Computed values

Q: What does r²SCAN+rVV10 give for perovskite-type SrTiO3 ((110) epitaxial film at a biaxial misfit strain of +0.5%, P1 phase) (remark: not checked against measurements; its symmetry isn't settled)?
A: The O weight at the valence band maximum (VBM) is 0.98 and the Ti-projected weight of the conduction band edge is 0.94.

Q: What does r²SCAN on r²SCAN+rVV10 geometries give for a surface Si atom (bonded to 4 Si, and to Hf of the adsorbate; 1.6 Å below the adsorbate-free surface's top heavy atom) beside reacted HfCl4 (split into Cl2Hf (on Si) and 2 × Cl (on Si)) on bare Si(100), with buckled dimers (p(2×2)) (coverage 0.85 per nm²) (remark: other products may be lower)?
A: The net Bader charge of the silicon atom in the ground state is -0.28 e and the Bader charge on core-ionised Si, counting the hole's positive charge is -1.43 e.

Task: estimate the r²SCAN+rVV10 result for acetone adsorbed on bare W(110) (molecular adsorbate, areal density 0.88 nm⁻²).
Answer: d_min(O_ads-W_surf) 2.12 Å, d_min(H_ads-W_surf) 2.19 Å, d_min(C_ads-W_surf) 2.17 Å, largest change in d(C–O) from the free to the adsorbed molecule 0.293 Å and largest change in d(C–H) from the free to the adsorbed molecule 0.029 Å

Task: estimate the ωB97M-V//ωB97X-D3(BJ) result for the unimolecular decomposition of WF5(g) to WF4(g) and F(g) (remark: not checked against measurements).
Answer: energy required to break the bond at T = 0 K 4.59 eV

Task: estimate the BEEF-vdW on rev-vdW-DF2 geometries result for an ordered monolayer of the phosphonic acid C12H11O3P (R-PO(OH)2 → RPO3H* + H*, R = biphenyl-4-yl, H* on a surface anion) on pristine (0001) face of the α polymorph of Al2O3 (2-molecule cell, 3.41 molecules/nm²) (remark: not checked against measurements; protons moved, so the layer isn't quite the equation's product; includes a rearrangement of the surface).
Answer: monolayer formation energy per molecule from the uncoated substrate and the vapor (negative values favorable) -3.64 eV

Q: What does scalar-relativistic PBE0 give for a two-atom system of uncharged Ba and W in free space (ΔE = E_pair − ΣE_atom, lowest electronic state identified) (remark: not checked against measurements; lacks spin-orbit coupling, which matters here)?
A: The two-body interaction energy at 2 Å separation is 2.678 eV, the two-body interaction energy at 2.2 Å separation is 0.470 eV, the two-body interaction energy at 2.4 Å separation is -0.482 eV and the two-body interaction energy at 2.6 Å separation is -0.832 eV.

Task: estimate the r²SCAN molecular dynamics result for a recoiling Ge atom in SiGe in F-43m (bonded to 4 Si, 144-atom cell at 0 K, kicked along [0.75 0.4 1], 54° from pointing at a bonded neighbour, on a line that passes 1.3 Å from the Ge atom 3.7 Å ahead, one trajectory after a recoil of 24.8 eV) (remark: may depend on the cell's size, as an interstitial ended nearer an image of its vacancy).
Answer: number of surviving Ge vacancies 0.00, number of surviving Si vacancies 1, residual misplaced atom count (interstitial, shifted or anti-site) 3, number of atoms that replaced another atom of the same element 0.00 and final PKA displacement 7.2 Å

Task: estimate the r²SCAN + T-matrix and Boltzmann transport result for vanadium replacing C in zinc-blende carborundum (net charge +3, off-centre V in the optimised geometry, akin to an interstitial with an adjacent vacancy, scattering by mobile carriers omitted) (remark: this method missed its lab check on dopants that give free carriers; the defect's scattering is probably a little low; may not be converged in the phonon mesh; rough, as it's largely extrapolated to long waves).
Answer: lattice thermal conductivity κL (300 K, 1e21 defects/cm³) 68.3 W/mK